Computed values

crystal & space group & case & theory & result & experiment \\
\hline
YIr3 & Pm-3m & - & r²SCAN & calculated band gap 0.00 eV & YIr3 (R-3m): band gap = 0 eV (a metal, no gap) \\
InAlWO6 & P321 & - & r2SCAN+rVV10 & bulk modulus B 198 GPa & - \\
CaMg3Si4O12 & P2/c & - & r²SCAN & volume 10.9 Å³ per atom & - \\
barium monoxide (BaO) & F-43m & - & r2SCAN+rVV10 & ρ 4.97 g/cm³; energy relative to competing phases 130 meV/atom; cohesive energy of the solid 5.24 eV/atom & BaO (Fm-3m): cohesive energy = 5.09 eV per atom; BaO (halite, Fm-3m): density = 6.09 g/cm³ (calculated from molar volume) \\
Sb2Po3 & R-3m & - & r2SCAN+D4 & energy per unit area required to peel a layer from the bulk 22.5 meV Å⁻² & - \\
Ba3Nb8HO13 & Cmmm & compare: mixture & LDA against the same mixture relaxed again & ΔE_LDA vs. competing-phase mixture 25 meV/atom & - \\
hingganite-(Y) (YBeSiO4(OH)) & - & - & r²SCAN & magnetization M 0.00 μB per atom & - \\
CaPdO3 & P21/m & - & r²SCAN & magnetization M 0.00 μB per atom & - \\
Ca2BiI & R-3m & - & HSE06 & calculated min. direct gap 1.69 eV & - \\
Na2Sc3Te4 & P-3m1 & - & r2SCAN+rVV10 & magnetization M 0.00 μB per atom & - \\
LiY2CuSe4 & P21/c & - & r²SCAN & magnetization M 0.00 μB per atom & - \\
WRe & C2/m & - & r²SCAN & formation energy per atom 0.09 eV/atom & - \\
MnCrHfO7 & R-3 & (0001) surface & r2SCAN+U+rVV10 & E_vac − E_CBM (semilocal DFT) 6.55 eV; semi-local DFT ionization potential (IP) 9.14 eV & - \\
Ti2Mo5Bi2 & I4/mmm & - & rev-vdW-DF2 & volume 18.9 Å³ per atom & - \\
GeAs2Se4 & R-3m & - & the study of doping limits (r2SCAN+rVV10, against HSE06's band edges) & n-type Fermi-level pinning position below the conduction band edge 0.95 eV; p-type dopability limit above the valence band edge 0.36 eV; lower of the n-type and p-type doping limits 0.36 eV & - \\
AcRhSi3 & I4mm & - & r²SCAN & bulk modulus B 115 GPa & - \\
Li2Ba6NF11 & P-3m1 & - & r²SCAN & volume 19.2 Å³ per atom & - \\
Ba2CaZrH2O4 & P4/mbm & - & r²SCAN & volume 15.6 Å³ per atom & - \\
VW8O25 & P-1 & - & r²SCAN & shear modulus G 73 GPa; Young's modulus 192 GPa & - \\
Cs12Mg11OsCl36 & P-31m & - & HSE06 & calculated band gap 3.82 eV & - \\
Cd2Si2SbAs3 & C2 & - & r2SCAN+rVV10 & volume 25.1 Å³ per atom & - \\
SrCa2CuZn2Si3(312) surface & Cmcm & - & LDA & surface energy per unit area 1.08 J/m2 & - \\
YBiTiO6 & P312 & - & r2SCAN+rVV10 & volume 13.0 Å³ per atom & - \\
Ru3Ir2ZnSi4 & P212121 & - & r²SCAN & volume 13.3 Å³ per atom & - \\
MoHg8P15 & Cm & - & r2SCAN+rVV10 & max. atomic moment 1.23 μB; spontaneous magnetization 0.00 T; magnitude of the spin polarization at the Fermi level 0.00 % & - \\
BiAlO3 & Pcca & - & r²SCAN & formation energy per atom -2.27 eV/atom & - \\
CuCd2MnS4(102) surface & I-42m & - & r²SCAN & electron work function 5.65 eV & - \\
vanadyl arsenate (VO(AsO4)) & P4/n & - & r2SCAN+D4 & magnetization M 0.00 μB per atom & - \\
Sc7Al9O24(24-1) surface & Cm & - & r²SCAN & surface energy per unit area 1.61 J/m2 & - \\
In2GaAs3 & Cmc21 & - & HSE06 & calculated band gap 0.74 eV & - \\
pyrochlore yttrium hafnate & Fd-3m & - & r²SCAN & magnetization M 0.00 μB per atom & - \\
YbGa3 & P63/mmc & - & r²SCAN & mean specific surface energy of the Wulff polyhedron 0.98 J/m2; dominant facet family's share of the equilibrium crystal shape (ECS) area 45 %; flatness of the equilibrium crystal habit 1; elongation of the Wulff shape 1; equilibrium morphology sphericity 0.96; nanoparticle formation energy (size 5 nm) -0.343 eV/atom & - \\